DFT results

compound	system	theory	remark	infrared intensity (per cell, field normal to the surface) [km/mol]
α-cristobalite SiO2(101) slab bearing 4.9 single silanols (≡Si-OH) per square nanometer of surface	band of the O-H stretch of OH bonded to Si (the lower in wavenumber of 2 such; one mode per cell) at the reacting site after the step O-SiMe3* + Si2Cl6 → O-Si(SiCl3)Cl2* + SiMe3Cl (earlier: SiMe3(NMe2) binds at O-H and loses NMe2 as HNMe2; SiCl3 = trichlorosilyl), 1.6 nm² cell	rev-vdW-DF2	not checked against measurements; the product may have lower forms	3.4